{"formula": "a-Al2O3 with OH coverage of 7.2 nm⁻²", "case": "surface Al atom (bonded to 5 O, and to N of the adsorbate; 1.8 Å below the adsorbate-free surface's top heavy atom) beside intact adsorbed SiH3(NEt2), coverage 0.90 per nm²", "xc": "HSE06 ΔSCF on r2SCAN+rVV10 geometries", "remark": "its lab check passed, but had no case like this; one small patch, and a learned potential made the glass; the surface is metastable, as it has a lower form", "Al 2p3/2 chemical shift referenced to the substrate's own Al 2p3/2 line [eV]": 0.70}
{"formula": "clean RuAl(110) slab", "case": "surface Al atom (bonded to 6 Ru and 2 Al, and to F of the adsorbate; 0.1 Å above the adsorbate-free surface's top heavy atom; one of 2 alike) beside intact adsorbed MoF6, coverage 1.00 per nm²", "xc": "r2SCAN ΔSCF on r2SCAN+rVV10 geometries", "remark": "its lab check passed, but had no case like this; partly dissociated, with a bond stretched by over 18%; at best metastable, as a reacted form is lower", "Al 2p3/2 chemical shift referenced to the substrate's own Al 2p3/2 line [eV]": 0.77, "initial-state contribution to the Al 2p3/2 core-level shift relative to the substrate peak [eV]": 0.80, "core-hole screening contribution to the Al 2p3/2 BE shift relative to the substrate signal [eV]": -0.03}